DFT results

* a 5-atom Mn cluster on θ-TaN(0001), with a full layer of NH in the places of the next N, lowest form found, unreacted with the surface: PBEsol (remark: the same calculation in r2SCAN+rVV10 missed its lab check; rests on an intact structure that is metastable against reacting with the surface; an idealized termination) binding energy per atom against isolated adatoms (positive if bound) -0.16 eV, energy to detach one atom as an isolated adatom -0.52 eV, binding energy per atom against free atoms (positive if bound) 2.83 eV, energy to split into adsorbed clusters of 3 and 2 atoms -1.06 eV
* clean GaAs(110) surface with an adsorbed Cu_3 cluster, lowest-energy structure found, unreacted with the surface: rev-vdW-DF2 (remark: the same calculation in r2SCAN+rVV10 missed its lab check; the intact adatom is only metastable) binding energy per atom against isolated adatoms (positive if bound) 0.53 eV
* clean TaC(100) surface with an adsorbed Ta_6 cluster, lowest-energy structure found, unreacted with the surface: PBEsol (remark: the same calculation in r2SCAN+rVV10 missed its lab check; the intact adatom is only metastable; a larger cell may hold a lower, longer shape) binding energy per atom against isolated adatoms (positive if bound) 1.97 eV, energy to detach one atom as an isolated adatom 2.92 eV
* a 5-atom Bi cluster on β-Si3N4(10-10) with 4.5 NH2 and 4.5 NH per nm², lowest form found, unreacted with the surface: r2SCAN+rVV10 (remark: this method missed its lab check) binding energy per atom against isolated adatoms (positive if bound) 1.69 eV, energy to detach one atom as an isolated adatom 1.11 eV, binding energy per atom against free atoms (positive if bound) 2.02 eV, energy to split into adsorbed clusters of 3 and 2 atoms 1.53 eV
* clean ZrN(100) surface with an adsorbed Mn_6 cluster, lowest-energy structure found, unreacted with the surface: r2SCAN+rVV10 (remark: this method missed its lab check) binding energy per atom against isolated adatoms (positive if bound) 0.64 eV, energy to detach one atom as an isolated adatom 0.51 eV, binding energy per atom against free atoms (positive if bound) 2.76 eV, energy to split into adsorbed clusters of 4 and 2 atoms 0.96 eV, energy to split into adsorbed clusters of 3 and 3 atoms 1.65 eV
* Nb_2 on single-layer WSe2, lowest-energy structure found, unreacted with the surface: HSE06+D3(BJ)//r2SCAN+rVV10 (remark: the same calculation in r2SCAN+rVV10 missed its lab check; the intact adatom is only metastable) binding energy per atom against isolated adatoms (positive if bound) 0.93 eV, energy to detach one atom as an isolated adatom 1.86 eV
* a 4-atom Co cluster on α-cristobalite SiO2(101) with 2.4 OSiMe3 and 2.4 OH per nm², lowest form found, unreacted with the surface: rev-vdW-DF2 (remark: the same calculation in r2SCAN+rVV10 missed its lab check; may include a change of the surface itself; an atom lies within the surface; rests on an intact structure that is metastable against reacting with the surface) binding energy per atom against isolated adatoms (positive if bound) 1.97 eV, energy to detach one atom as an isolated adatom 2.69 eV, energy per atom relative to the bulk metal 2.62 eV, binding energy per atom against free atoms (positive if bound) 2.55 eV, energy to split into adsorbed clusters of 2 and 2 atoms 2.86 eV
* cluster of 4 Sb atoms on pristine, unpassivated wurtzite ZnO(10-10), lowest-energy structure found, unreacted with the surface: rev-vdW-DF2 (remark: the same calculation in r2SCAN+rVV10 missed its lab check; the flat form isn't level) binding energy per atom against isolated adatoms (positive if bound) 0.96 eV, energy to detach one atom as an isolated adatom 1.34 eV, binding energy per atom against free atoms (positive if bound) 2.88 eV, energy to split into adsorbed clusters of 2 and 2 atoms 0.56 eV
* 2-atom Rh cluster on the clean TiSi2 (C54) (001) surface, lowest-energy motif found, surface reactions not excluded: r2SCAN+rVV10 (remark: this method missed its lab check; may include a change of the surface itself; it reacts with the surface, and a lower structure may well be missing; the thin slab distorts; the surface is metastable, as it has a lower form) binding energy per atom against isolated adatoms (positive if bound) -0.05 eV, energy per atom relative to the bulk metal -1.90 eV, binding energy per atom against free atoms (positive if bound) 7.69 eV
* 2-atom Mg cluster on the bare m-HfO2(-111) surface, lowest-energy structure found, unreacted with the surface: PBEsol (remark: the same calculation in r2SCAN+rVV10 missed its lab check; rests on an intact structure that is metastable against reacting with the surface) binding energy per atom against isolated adatoms (positive if bound) 0.04 eV, energy to detach one atom as an isolated adatom 0.07 eV
* 2-atom Zn nanocluster on a single-layer 1T-HfS2 nanosheet, lowest-energy structure found, unreacted with the surface: PBEsol (remark: the same calculation in r2SCAN+rVV10 missed its lab check) binding energy per atom against isolated adatoms (positive if bound) 0.26 eV, energy to detach one atom as an isolated adatom 0.53 eV, energy per atom relative to the bulk metal 1.08 eV, binding energy per atom against free atoms (positive if bound) 0.50 eV
* Fe3/Mo(110), lowest-energy structure found, unreacted with the surface: RPBE (remark: the same calculation in r2SCAN+rVV10 missed its lab check) binding energy per atom against isolated adatoms (positive if bound) 0.19 eV, energy to detach one atom as an isolated adatom 0.32 eV, energy per atom relative to the bulk metal 0.31 eV, binding energy per atom against free atoms (positive if bound) 3.96 eV
* Zn6/Ir(111), lowest-energy structure found, unreacted with the surface: r2SCAN+rVV10 (remark: this method missed its lab check) binding energy per atom against isolated adatoms (positive if bound) 0.20 eV, energy to detach one atom as an isolated adatom 0.40 eV, energy per atom relative to the bulk metal -0.59 eV, binding energy per atom against free atoms (positive if bound) 2.28 eV, energy to split into adsorbed clusters of 3 and 3 atoms 0.46 eV
* a 3-atom Mg cluster on Si(111), with one CH3 on each top Si atom, lowest form found, unreacted with the surface: PBEsol (remark: the same calculation in r2SCAN+rVV10 missed its lab check) binding energy per atom against isolated adatoms (positive if bound) 0.25 eV, energy to detach one atom as an isolated adatom 0.55 eV, energy per atom relative to the bulk metal 1.42 eV, binding energy per atom against free atoms (positive if bound) 0.30 eV
* Nb4/Rh(111), lowest-energy structure found, unreacted with the surface: RPBE (remark: the same calculation in r2SCAN+rVV10 missed its lab check) binding energy per atom against isolated adatoms (positive if bound) -0.29 eV, energy to detach one atom as an isolated adatom -0.48 eV, energy per atom relative to the bulk metal 0.31 eV, binding energy per atom against free atoms (positive if bound) 6.08 eV, energy to split into adsorbed clusters of 2 and 2 atoms -0.48 eV
* Nb_3 on clean tetragonal W2N(001) (β-Mo2N structure), lowest-energy structure found, unreacted with the surface: r2SCAN+rVV10 (remark: this method missed its lab check; rests on an intact structure that is metastable against reacting with the surface; the slab's magnetism may be an artefact; the surface is metastable, as it has a lower form) binding energy per atom against isolated adatoms (positive if bound) 0.44 eV, energy to detach one atom as an isolated adatom 0.93 eV, energy per atom relative to the bulk metal 0.69 eV, binding energy per atom against free atoms (positive if bound) 6.07 eV
* Re_4 on single-layer MoTe2, lowest-energy structure found, unreacted with the surface: r2SCAN+rVV10 (remark: this method missed its lab check; an atom lies within the surface; includes the cost of raising sunken adatoms to the surface; rests on an intact structure that is metastable against reacting with the surface) binding energy per atom against isolated adatoms (positive if bound) -0.73 eV, energy to detach one atom as an isolated adatom 0.88 eV
* a 6-atom Sb cluster on bare rutile TiO2(110), lowest form found, unreacted with the surface: rev-vdW-DF2 (remark: the same calculation in r2SCAN+rVV10 missed its lab check; depends on the slab's thickness) binding energy per atom against isolated adatoms (positive if bound) 1.04 eV, energy to detach one atom as an isolated adatom 0.90 eV, binding energy per atom against free atoms (positive if bound) 2.62 eV, energy to split into adsorbed clusters of 4 and 2 atoms 1.03 eV, energy to split into adsorbed clusters of 3 and 3 atoms 0.48 eV
* clean InP(110) surface with an adsorbed In_6 cluster, lowest-energy structure found, unreacted with the surface: r2SCAN+rVV10 (remark: this method missed its lab check; the flat form isn't level) binding energy per atom against isolated adatoms (positive if bound) 0.40 eV, energy to detach one atom as an isolated adatom 0.64 eV, binding energy per atom against free atoms (positive if bound) 2.52 eV, energy to split into adsorbed clusters of 4 and 2 atoms 0.98 eV, energy to split into adsorbed clusters of 3 and 3 atoms 0.89 eV
* 2-atom Pd cluster on the clean buckled-dimer Ge(100)-p(2×2) surface, lowest-energy motif found, surface reactions not excluded: HSE06+D3(BJ)//r2SCAN+rVV10 (remark: the same calculation in r2SCAN+rVV10 missed its lab check; an atom lies within the surface; the lowest form lies wholly beneath the top layer; it reacts with the surface, and a lower structure may well be missing) binding energy per atom against isolated adatoms (positive if bound) -0.05 eV, binding energy per atom against free atoms (positive if bound) 3.76 eV
* Re3/Ag(111), lowest-energy structure found, unreacted with the surface: RPBE (remark: the same calculation in r2SCAN+rVV10 missed its lab check) binding energy per atom against isolated adatoms (positive if bound) 2.19 eV, energy to detach one atom as an isolated adatom 3.59 eV, energy per atom relative to the bulk metal 3.42 eV, binding energy per atom against free atoms (positive if bound) 3.63 eV
* Zn 5-atom cluster supported on TiN(111) with a complete NH layer occupying the next layer of N sites, lowest-energy structure found, unreacted with the surface: r2SCAN+rVV10 (remark: this method missed its lab check; an idealized termination) binding energy per atom against isolated adatoms (positive if bound) 0.44 eV, energy to detach one atom as an isolated adatom 0.64 eV, energy per atom relative to the bulk metal 1.04 eV, binding energy per atom against free atoms (positive if bound) 0.64 eV
* Au_3/(2×1)-O/W(110) (θ_O = 0.5 ML, O at 3-fold hollow sites), lowest-energy structure found, unreacted with the surface: RPBE (remark: the same calculation in r2SCAN+rVV10 missed its lab check) binding energy per atom against isolated adatoms (positive if bound) 0.07 eV, energy to detach one atom as an isolated adatom 0.15 eV, energy per atom relative to the bulk metal 0.02 eV, binding energy per atom against free atoms (positive if bound) 2.44 eV
* supported Re_3 on the bare CoSi2(111) surface terminated by the Si-Co-Si trilayer, lowest-energy structure found, unreacted with the surface: RPBE (remark: the same calculation in r2SCAN+rVV10 missed its lab check; rests on an intact structure that is metastable against reacting with the surface) binding energy per atom against isolated adatoms (positive if bound) -0.92 eV, energy to detach one atom as an isolated adatom 0.33 eV, energy per atom relative to the bulk metal 1.56 eV, binding energy per atom against free atoms (positive if bound) 5.48 eV
* clean IrO2(110) surface with an adsorbed Co_3 cluster, lowest-energy structure found, unreacted with the surface: RPBE (remark: the same calculation in r2SCAN+rVV10 missed its lab check; may include a change of the surface itself; rests on an intact structure that is metastable against reacting with the surface; the thin slab distorts) binding energy per atom against isolated adatoms (positive if bound) 0.41 eV, energy to detach one atom as an isolated adatom 0.82 eV, energy per atom relative to the bulk metal 0.83 eV, binding energy per atom against free atoms (positive if bound) 3.52 eV
* supported Bi_6 cluster on bare β-phase Mo2N(001), lowest-energy structure found, unreacted with the surface: r2SCAN+rVV10 (remark: this method missed its lab check; a larger cell may hold a lower, longer shape; the slab's magnetism may be an artefact) binding energy per atom against isolated adatoms (positive if bound) -0.40 eV, energy to detach one atom as an isolated adatom -0.33 eV, binding energy per atom against free atoms (positive if bound) 3.78 eV, energy to split into adsorbed clusters of 4 and 2 atoms 0.74 eV, energy to split into adsorbed clusters of 3 and 3 atoms 0.46 eV
* 2-atom Mg cluster on single-layer hexagonal BN, lowest-energy structure found, unreacted with the surface: PBEsol (remark: the same calculation in r2SCAN+rVV10 missed its lab check) binding energy per atom against isolated adatoms (positive if bound) 0.09 eV, energy to detach one atom as an isolated adatom 0.18 eV, energy per atom relative to the bulk metal 1.56 eV, binding energy per atom against free atoms (positive if bound) 0.15 eV
* 5-atom Al nanocluster on a single-layer 1T-SnS2 nanosheet, lowest-energy structure found, unreacted with the surface: PBEsol (remark: the same calculation in r2SCAN+rVV10 missed its lab check; the intact adatom is only metastable; a larger cell may hold a lower, longer shape; rests on an intact structure that is metastable against reacting with the surface) binding energy per atom against isolated adatoms (positive if bound) 0.15 eV, energy to detach one atom as an isolated adatom -0.77 eV
* Ta4/Pt(111), lowest-energy structure found, unreacted with the surface: r2SCAN+rVV10 (remark: this method missed its lab check; rests on an intact structure that is metastable against reacting with the surface; the program warned about an electronic state) binding energy per atom against isolated adatoms (positive if bound) -0.51 eV, energy to detach one atom as an isolated adatom -0.42 eV, energy per atom relative to the bulk metal 0.50 eV, binding energy per atom against free atoms (positive if bound) 7.80 eV, energy to split into adsorbed clusters of 2 and 2 atoms -0.13 eV
* 5-atom Sn nanocluster on the (0001) face of 4H-SiC, with one hydrogen atom bound to each outermost silicon atom, lowest-energy structure found, unreacted with the surface: rev-vdW-DF2 (remark: the same calculation in r2SCAN+rVV10 missed its lab check) binding energy per atom against isolated adatoms (positive if bound) 2.09 eV, energy to detach one atom as an isolated adatom 2.66 eV, energy to split into adsorbed clusters of 3 and 2 atoms 3.91 eV
* a 5-atom Re cluster on monolayer MoS2, lowest form found, unreacted with the surface: rev-vdW-DF2 (remark: the same calculation in r2SCAN+rVV10 missed its lab check; the intact adatom is only metastable) binding energy per atom against isolated adatoms (positive if bound) 3.02 eV
* 2-atom Ir nanocluster on the hydroxylated α-Al2O3(0001) surface carrying 15.3 bridging OH per nm², lowest-energy structure found, unreacted with the surface: r2SCAN+rVV10 (remark: this method missed its lab check; the intact adatom is only metastable) binding energy per atom against isolated adatoms (positive if bound) 1.64 eV, energy to detach one atom as an isolated adatom 3.28 eV